Simulation summary

[DFT-PBEsol] hydroxylated α-Al2O3(0001), with 15.3 bridging OH per nm², band of the Al-O stretch of OH bonded to two Al (mixed with the motion of the slab's own bonds; 2 modes per cell) at the reacting site after the step O-H* + O-HfCl3* → (O)2HfCl2* + HCl (earlier: HfCl4 binds at O-H and loses Cl as HCl), 1.4 nm² cell (remark: not checked against measurements; the product may have lower forms; less sure, as it couples to atoms that were held; rough, from few k-points): infrared intensity (per cell, summed over both in-plane directions) = 220 km/mol
[DFT-PBEsol] Ge(100)-(2×1), with one OH and one H on each dimer, and every OH on the same side of the row, band of the antisymmetric Hf-N stretch of N bonded to two C and Hf (mixed with the rock of CH3 bonded to N; one mode per cell) at the reacting site after the step O-H* + Hf(NMe2)4 → O-Hf(NMe2)3* + HNMe2, 1.3 nm² cell (remark: not checked against measurements; the product may have lower forms; rough, from few k-points): infrared intensity (per cell, summed over both in-plane directions) = 71 km/mol
[r2SCAN+rVV10] (-111) facet of monoclinic HfO2 hydroxylated to 2.3 terminal and 2.3 bridging OH sites per nm², band of the antisymmetric deformation of CH3 bonded to N (4 modes per cell) at the reacting site after the step O-H* + SiMe2(NMe2)2 → O-SiMe2(NMe2)* + HNMe2, cell area 1.3 nm² (remark: not checked against measurements; the product may have lower forms): infrared intensity (per cell, field normal to the surface) = 13 km/mol
[DFT-PBEsol] adsorbate-free Si(001)-(2x1), band of the bend of SiH bonded to three Si (2 modes per cell) at the reacting site after the step SiH3Cl(g) → SiH2Cl* + H* (at the two atoms of one dimer (bare Si and bare Si)), cell area 2.4 nm² (remark: not checked against measurements; the product may have lower forms): infrared intensity (per cell, field normal to the surface) = 0.2 km/mol
[rev-vdW-DF2] β-Si3N4(0001) functionalized with NH2 at 6.0/nm² and NH at 6.0/nm², band of the symmetric N-H stretch of hydrogen-bonded NH2 bonded to Si (one mode per cell) at the reacting site after the step Mo(CO)6 → Mo(CO)5* + CO, cell area 1.5 nm² (remark: not checked against measurements; the product may have lower forms): infrared intensity (per cell, field normal to the surface) = 1.6 km/mol
[r2SCAN+rVV10] bare AlN(10-10), band of the antisymmetric deformation of CH3 bonded to N (mixed with the umbrella of CH3 bonded to N; the lower in wavenumber of 2 such; 2 modes per cell) at the reacting site after the step SiMe3(NMe2) → SiMe3* + NMe2*, cell area 0.9 nm² (remark: not checked against measurements; the product may have lower forms): infrared intensity (per cell, field normal to the surface) = 2.0 km/mol
[DFT-PBEsol] a-SiO2 with 4.1 surface OH sites per nm², band of the O-H stretch of OH bonded to Si (one mode per cell) at the reacting site after the step O-H* + SiH3(NiPr2) → O-SiH3* + HNiPr2, cell area 1.5 nm² (remark: not checked against measurements; one small patch, and a learned potential made the glass; the product may have lower forms): infrared intensity (per cell, field normal to the surface) = 11 km/mol
[r2SCAN+rVV10] bare (0001)-oriented Ru, band of the C-N stretch of NH bonded to C and Ru (mixed with the bend of CH bonded to two C and Ru; one mode per cell) at the reacting site after the step aniline → NHPh* + H* (aniline dissociates at a bond to H), cell area 1.0 nm² (remark: not checked against measurements; the product may have lower forms): infrared intensity (per cell, field normal to the surface) = 1.3 km/mol
[rev-vdW-DF2] bare Cu(111), band of the in-plane vibration of H bonded to three Cu (the lower in wavenumber of 2 such; one mode per cell) at the reacting site after the step aniline → NHPh* + H* (aniline dissociates at a bond to H), 0.9 nm² cell (remark: not checked against measurements; the product may have lower forms): infrared intensity (per cell, field normal to the surface) = 0.1 km/mol
[r2SCAN+rVV10] amorphous InGaZnO4 with 6.9 OH per nm², band of the O-H stretch of OH bonded to two Zn (the higher in wavenumber of 2 such; one mode per cell), 1.2 nm² cell (remark: not checked against measurements; one small patch, and a learned potential made the glass): infrared intensity (per cell, field normal to the surface) = 15 km/mol